Computed values

[PBEsol] rhodium (Rh) (Fm-3m, cubic), Mg randomly substituted for Rh, defect-to-lattice-site ratio 2.9:100: shortest distance from Mg to the nearest Mg = 2.75 Å, shortest distance from Mg to the nearest Rh = 2.64 Å, shortest distance from Rh to the nearest Rh = 2.62 Å
[RPBE//r²SCAN+rVV10] fluorinated alpha-Al2O3(0001) with 15.3 bridging F/nm², following adsorption of 2.9 HF/nm², removal of one surface atom as H2O(g), A = 1.37 nm² per surface cell (remark: not checked against measurements; a rebuilt layer, which a real surface needn't reach; an upper bound): removal energy (at the easiest site found, with any ligands taken from the surface) = 0.59 eV
[r²SCAN+rVV10] Ru(0001) with 0.25 ML of O in hcp hollows, (2×2), band of the rock of CH3 bonded to Si (the highest in wavenumber of 3 such; 3 modes per cell) at the reacting site after the step SiMe3(NMe2) → SiMe3* + NMe2*, A_cell = 1.0 nm² (remark: such values missed their lab check in r2SCAN+rVV10; the product may have lower forms): harmonic wavenumber of the band's lowest mode = 846 cm-1, harmonic wavenumber of the band's highest mode = 856 cm-1
[r²SCAN] C-doped GaSb (F-43m, 2.7×10²⁰ cm⁻³, 1.56% of Sb sites substituted), ordered doping with neutral centers, lattice parameters constrained to undoped r2SCAN+rVV10 values, excluding spin-orbit coupling (remark: the same calculation in HSE06 missed its lab check): rise of the absorption edge = 0.194 eV, optical effective mass of the holes = 0.311 m_e, unscreened plasma energy = 1.10 eV
[r²SCAN] amorphous In-Ga-Zn oxide (In:Ga:Zn = 2:1:2), O atom (bonded to 1 In, 1 Ga and 1 Zn; 2.79 Å from the defect) at an O vacancy (charge +2; the missing O was bonded to 2 In and 1 Ga; nearest metals Ga at 2.0 Å, In at 2.4 Å, In at 2.4 Å, Zn at 3.1 Å and Ga at 3.3 Å) (remark: not checked against measurements; a learned potential made the glass; without the cell's charged background, about 0.2 eV higher per unit of positive charge; with the core hole its sign may differ): initial-state O 1s binding-energy shift (relative to its element's mean in the defect-free film) = 0.37 eV, initial-state O 1s binding-energy shift (relative to the same atom without the defect) = 0.58 eV
[HSE06 on r²SCAN geometries] a-InGaO (In:Ga = 1:2), O atom (bonded to 2 In and 2 Ga at 1.87 to 2.51 Å), pristine structure from quench run 5 (remark: such values missed their lab check; a learned potential made the glass): quadrupole coupling C_Q of ¹⁷O = 4.66 MHz
[harmonic transition-state theory on optB88-vdW//rev-vdW-DF2] conversion of the ring species cyclo[CH(SiCl)CHCHCHCH]* to cyclo[CH(Si)CHCHCHCH]* with release of Cl* onto Si/Ti-terminated Ti5Si3(0001) (remark: the same calculation in rev-vdW-DF2 missed its lab check on barriers; the program warned about an electronic state): log10 of the forward rate constant in s⁻¹ (200 °C) = 12.5, log10 of the forward rate constant in s⁻¹ (300 °C) = 12.5, log10 of the forward rate constant in s⁻¹ (400 °C) = 12.5, log10 of the backward rate constant in s⁻¹ (300 °C, per site at unit coverages) = 1.0
[r²SCAN] amorphous Ti35Si22N43 (remark: not checked against measurements; a learned potential made the glass): mean number of N neighbors of a Si atom (within 2.2 Å) = 2.0
[HSE06//r²SCAN+rVV10] single Ge adatom on Ge(100)-(2×1), with one H on each dimer atom (remark: the same calculation in r2SCAN+rVV10 missed its lab check on barriers): hopping diffusion barrier in the easiest direction = 1.109 eV, hopping diffusion barrier in the second easiest direction = 1.472 eV
[r²SCAN] Al diffusion along the coincidence interface of Cu(111) with Al-terminated α-Al2O3(0001), 13:4 coincidence cell, rotation angle 13.9°, Al2O3 strained by -4.2% and -4.2% (remark: this method missed its lab check; an idealized interface; the cell's two interfaces act on each other across the thin layer): energy of the substitutional Al above the most stable state of Al there = 0.09 eV, energy of the Al interstitial or interstitialcy above the most stable state of Al there = 0.94 eV
[HSE06 ΔSCF] a-HfO2-coated a-In3GaZn2O8, Hf atom (bonded to 6 O at 1.96 to 2.41 Å; 2.1 Å from the defect's centre; 5.2 Å into the amorphous HfO2 from the other interface) at an O vacancy (charge 0; 5.5 Å into the amorphous HfO2 from the interface) in a stack (remark: atoms' shifts narrowly missed their lab check; one small model of the interface; the frozen core made Hf's shifts 21% too large in test molecules): core-level Hf 4f binding-energy shift (relative to the same atom without the defect) = -0.63 eV
[rev-vdW-DF2] atomic Cl adsorbed on Si-terminated MnP-type RhSi(011) (axes b < a < c) precovered with 12.6 Si per nm², lateral cell area: 1.58 nm² (remark: the surface itself rearranges; the search may have missed a lower arrangement of the layer): shortest bond from adsorbate Cl to surface Si = 2.10 Å